According to r2SCAN+rVV10, C19H7BF10O [P-1] has a theoretical energy band gap of 3.48 eV. According to r2SCAN+U, double perovskite Nd2CoMnO6 has an onset of opposite-spin states below the top of the valence band of 0.04 eV and a conduction band edge splitting ΔEc between spin channels of 0.90 eV.